Simulation summary

| Formula | Symmetry | System | Method | Remark | Result |
|---|---|---|---|---|---|
| CaMgRh2O5 | P21/m | - | r²SCAN | - | net magnetic moment μ 0.00 Bohr magnetons per atom |
| SnSi5 | P21/m | - | r²SCAN | - | formation energy 0.05 eV per atom |
| ErMn3B | P4mm | - | r²SCAN | - | formation energy -0.07 eV per atom |
| Ba2Sr2BeO5 | I-42m | - | r²SCAN | - | theoretical electronic band gap 2.26 eV |
| Tc2ZnSi3 | Amm2 | - | r²SCAN | - | formation energy -0.45 eV per atom |
| MnFeGa2Rh4O12 | P1 | - | r2SCAN+U | - | shear modulus of elasticity 82 GPa; modulus of elasticity 220 GPa |
| Ti2FeCo2Sb3 | P3m1 | - | r²SCAN | - | average volume per atom 17.9 Å³/atom |
| CaAlO2 | P21/c | - | r²SCAN | - | formation energy -2.93 eV per atom |
| Ba2Ni3 | P-3m1 | - | r²SCAN | the magnetic order is undecided | largest site-resolved magnetic moment 0.35 Bohr magnetons; net magnetization 0.04 T; abs((N_↑ − N_↓)/(N_↑ + N_↓)) at EF 42 %; E(lowest non-FM order) − E(FM) 0.0 meV per magnetic atom |
| MgTaN2 | Pnnm | non-spin-polarized | r²SCAN | - | formation energy -1.34 eV per atom |
| Pt3GeSe5 | Pm | - | r2SCAN+rVV10 | - | ρ_calc 9.72 g/cm³; signed distance to the hull of all other phases (positive above) 25 meV per atom; cohesive energy (E_coh) 4.47 eV per atom; total density of states (TDOS) at EF 0.11 per eV per atom |
| Si3S4 | C2 | - | r2SCAN+rVV10 | - | ρ_calc 2.33 g/cm³; signed distance to the hull of all other phases (positive above) 33 meV per atom; cohesive energy (E_coh) 4.43 eV per atom |
| Co2Ni3In | R3m | - | r²SCAN | - | ρ_calc 9.04 g/cm³; signed distance to the hull of all other phases (positive above) 217 meV per atom; cohesive energy (E_coh) 4.18 eV per atom; total density of states (TDOS) at EF 0.84 per eV per atom |
| ScAg3Sb2 | P4mm | - | r2SCAN+rVV10 | - | average volume per atom 21.2 Å³/atom |
| NaGaTe2 | I-42d | - | HSE06 | - | theoretical electronic band gap 2.32 eV |
| K8LiV4Mn3H24 | Pm-3m | (310) surface plane | r2SCAN+rVV10 | - | surface energy σ 0.69 J m⁻² |